First-principles data

Within r²SCAN+rVV10, dipotassium monosulfide [P-6, no. 174] is found to have an energy of formation of -1.22 eV/atom. When K2S (Fm-3m) is measured, the formation enthalpy is -376 kJ/mol (298 K).